Simulation summary

(Be, O)-codoped zb-Al<sub>0.67</sub>Sc<sub>0.33</sub>N (Be on 4.17% of cation sites, O on 4.17% of anion sites), stress-free, Al<sub>30</sub>Sc<sub>16</sub>Be<sub>2</sub>N<sub>46</sub>O<sub>2</sub> SQS supercell, one configuration | GGA-PBEsol (remark: not checked against measurements) | ΔE vs. wurtzite (B4) 101.8 meV per formula unit
magnesium- and oxygen-doped cubic rocksalt Al<sub>0.67</sub>Sc<sub>0.33</sub>N (8.33% of cation sites and 8.33% of anion sites, respectively), stress-free, Al<sub>28</sub>Sc<sub>16</sub>Mg<sub>4</sub>N<sub>44</sub>O<sub>4</sub> SQS supercell, one configuration | r²SCAN (remark: the same calculation in r2SCAN+rVV10 missed its lab check) | ΔE vs. wurtzite (B4) 117.2 meV per formula unit
zinc blende GaN with Yb on 8.33% of the cation sites, stress-free, one quasi-random Ga44Yb4N48 cell | r2SCAN+rVV10 (remark: not checked against measurements) | ΔE vs. wurtzite (B4) 24.7 meV per formula unit
layered hexagonal (held flat) AlN with Hf on 12.5% of the cation sites and compensating vacancies on 4.17% of the cation sites, stress-free, one quasi-random Al40Hf6N48 cell | r2SCAN+rVV10 (remark: not checked against measurements) | ΔE vs. wurtzite (B4) 136.2 meV per formula unit